{"formula": "tetragonal Pd8Si", "sg": "I4/mmm", "xc": "r²SCAN", "N_4d(E_F) of Pd in states/(eV·Pd atom)": 1.13, "N_3p(E_F) of Si in states/(eV·Si atom)": 0.21}
{"formula": "Pd7ZnSb2As2", "sg": "I4/mmm", "xc": "r²SCAN", "N_4d(E_F) of Pd in states/(eV·Pd atom)": 0.22, "N_3d(E_F) of Zn in states/(eV·Zn atom)": 0.014, "N_5s(E_F) of Sb in states/(eV·Sb atom)": 0.067, "N_5p(E_F) of Sb in states/(eV·Sb atom)": 0.44, "N_4s(E_F) of As in states/(eV·As atom)": 0.024, "N_4p(E_F) of As in states/(eV·As atom)": 0.48}